{"compound": "Ga2SiTe (1 0 1) surface", "space_group": "I-42d, tetragonal", "system": "outermost layer half a plane of Ga, subsurface Te", "method": "r2SCAN+rVV10", "outward relaxation of surface Ga atoms relative to the slab center [Å]": -0.86}